Simulation summary

With DD-r2SCANH, we obtain for ordered KAlSe₁.₅Te₀.₅ (#5) (cell parameters taken from Ag₂Al₂Se₃Te) a calculated direct band gap of 4.243 eV.